First-principles data

r2SCAN run on auricupride (Cu₃Au) finished: lattice parameter a = 3.734 Å [experimental value: a = 3.75 Å (L1_2)]
r²SCAN+rVV10 run on zinc blende AlN with Ca on 8.33% of the cation sites and Ti on 8.33% of the cation sites, stress-free, one quasi-random Al40Ca4Ti4N48 cell (remark: not checked against measurements) finished: lattice parameter a = 4.452 Å
r²SCAN+rVV10 run on cubic rocksalt (B1) GaN with magnesium and silicon substituting 16.7% and 16.7% of the cations, respectively, cell and ions relaxed to zero stress, single Ga₃₂Mg₈Si₈N₄₈ SQS cell (remark: not checked against measurements) finished: lattice parameter a = 4.180 Å
r2SCAN run on wurtzite-structure GaN with 8.33% of its cation sites occupied by Gd, (0001) film, -2% epitaxial strain, one Ga₄₄Gd₄N₄₈ SQS supercell (remark: not checked against measurements) finished: lattice parameter a = 3.177 Å, cell parameter c = 5.299 Å